Computed values

Formula; Symmetry; Case; Method; Remark; Result
Br2 Cl4 Cs2 Th1; C2/m, No. 12; -; HSE06; -; computed bandgap energy 5.90 eV
Al5 Ga1 N6; P31m, No. 157; -; B3LYP; -; computed bandgap energy 5.74 eV
Al2 Pt1 Rh1; Fm3̄m, No. 225; -; SevenNet-0 (machine-learned potential); doubtful: the cell is unstable against strain in DFT; bulk modulus K 189 GPa
Ba1 Pb3 Se4; Cmmm, No. 65; -; PET-OMAD-S (machine-learned potential); -; average volume per atom 30.2 Å³/atom
Au3 Nb1 Te4; P4̄3m, No. 215; (110) in-plane biaxial strain of -1%; PBEsol; -; "E_strain 1.115 meV per atom; avg. in-plane stress (+ = tension) -0.611 GPa"
Sr3Al2SnGe; Imm2; -; r²SCAN; -; heat of formation -0.60 eV/atom
HfFeNiSi2; I-4m2; -2.4% uniaxial strain along [001]; PBEsol; -; "average DOS within approximately ±0.2 eV of the Fermi level 0.614 states/eV per atom; E_strain 6.050 meV per atom; σ_uniaxial (tensile > 0) -5.667 GPa"
Cd2 O4 Si1; C2/m, No. 12; -; HSE06; -; min. optical phonon freq. at Γ (imag. as negative) 59.96 cm⁻¹